crystal & space group & case & theory & remark & root-mean-square displacement of the atoms from their lattice sites [Å] & largest principal strain against the perfect crystal at equal volume (in any cell, uncertain by up to 2 points) [%] \\
\hline
cubic nickel monoaluminide (NiAl) & Pm-3m & Cl randomly substituted for Ni, 11.8 per 100 lattice sites, or 24% of the Ni sites & PBEsol & the lattice partly rebuilt itself on relaxing; a cell changed shape, which a film might not allow & 1.02 & 20.9 \\
Rh & Fm-3m & randomly placed Ti atoms on Rh sites, 2.9 per 100 lattice sites & PBEsol & - & 0.02 & 0.1 \\
tetragonal copper dialuminide (CuAl$_2$) & I4/mcm & Ir randomly substituted for Cu, 2.9 per 100 lattice sites, or 9% of the Cu sites & PBEsol & - & 0.05 & 0.6 \\
cubic wolfram (W) & Im-3m & Ni randomly substituted for W, 12.0 per 100 lattice sites & PBEsol & - & 0.06 & 0.4 \\